Calculated properties

crystal, symmetry, functional, density of states within about 0.2 eV of the Fermi level [states/eV per atom]
tetragonal TaMg4O5, I4/m, TASK, 0.476
tetragonal Au2MgSr, P4/mmm, HSE06, 0.384